First-principles data

formula; space group; system; functional; remark; result
BaTiSb2; Cmcm; on the lattice of BaTiBi2; r2SCAN; -; "mean nearest-neighbour (NN) spacing 2.934 Å; avg. 1NN shell distance (Sb site) 2.777 Å"
NbGe₇C₈; P3m1; cell parameters taken from NbSi₇C₈; r2SCAN; -; "mean nearest-neighbour (NN) spacing 1.906 Å; mean distance between the germanium site and the 4 closest atoms 1.901 Å"
Ti₄GaSn; P6̄m2; +1% (0001) biaxial strain, out-of-plane dimension fixed; r2SCAN; -; "mean nearest-neighbour (NN) spacing 2.711 Å; minimum first-shell coordination distance d_min of Sn 2.697 Å; largest Sn–ligand distance in the first coordination shell 3.043 Å"
NbAg3; P4/nmm; on the lattice of HfAg3; r2SCAN; -; "mean nearest-neighbour (NN) spacing 2.918 Å; mean distance between the niobium site and the 12 closest atoms 3.031 Å"
Hg₃SnZnTe₅; R3m; cell parameters taken from Pb₃SnZnTe₅; PBEsol; doubtful: a control may not isolate what it is meant to, or may not be quite as described; "mean nearest-neighbour (NN) spacing 2.927 Å; mean distance between the mercury site and the 6 closest atoms 3.154 Å"
LaAg4Al3; R-3m; on the lattice of LaPd4Al3; r2SCAN; -; "mean nearest-neighbour (NN) spacing 2.632 Å; avg. 1NN shell distance (Ag site) 2.782 Å"
Nd3FeSn; Pm-3m; on the lattice of Sc3FeSn; PBEsol; -; "mean nearest-neighbour (NN) spacing 2.561 Å; mean distance between the neodymium site and the 2 closest atoms 2.365 Å"
CrPSiO; Pmc2₁; ↑↓↑↓ spin order; PBEsol; -; mean nearest-neighbour (NN) spacing 1.977 Å
CdHfO₃ (cadmium hafnate); R3̄; cell parameters taken from ZnHfO₃; r2SCAN; -; "mean nearest-neighbour (NN) spacing 2.005 Å; mean distance between the cadmium site and the 6 closest atoms 2.231 Å"
Cs3O4F; I4/mmm; on the lattice of Rb3O4F; r2SCAN; -; "mean nearest-neighbour (NN) spacing 2.054 Å; avg. 1NN shell distance (Cs site) 2.934 Å"
InGa₅B₂P₈; R3m; cell parameters taken from InGa₅B₂As₈; r2SCAN; -; "mean nearest-neighbour (NN) spacing 2.310 Å; avg. 1NN shell distance (P site) 2.396 Å"
TaZr₂S₂Se₄; P3m1; cell parameters taken from TaMo₂S₂Se₄; r2SCAN+D3(BJ); -; "mean nearest-neighbour (NN) spacing 2.564 Å; mean distance between the zirconium site and the 6 closest atoms 2.617 Å"
La4Sc4Ge4CN; Cmmm; +2.4% uniaxial strain along [100], other dimensions held; r2SCAN; -; "mean nearest-neighbour (NN) spacing 2.574 Å; minimum first-shell coordination distance d_min of Sc 2.240 Å; largest Sc–ligand distance in the first coordination shell 2.264 Å"
Hg₄Se₃Te; R3m; cell parameters taken from Cd₄Se₃Te; r2SCAN; -; "mean nearest-neighbour (NN) spacing 2.680 Å; mean distance between the mercury site and the 4 closest atoms 2.707 Å"
Ag₂AsOF₅; Imm2; +2% (001) biaxial strain, out-of-plane dimension fixed; HSE06; -; "mean nearest-neighbour (NN) spacing 1.864 Å; minimum first-shell coordination distance d_min of F 1.769 Å; largest F–ligand distance in the first coordination shell 1.816 Å"
BaNiPb3; I4mm; on the lattice of BaPdPb3; r2SCAN; -; "mean nearest-neighbour (NN) spacing 2.888 Å; mean distance between the nickel site and the 5 closest atoms 2.715 Å"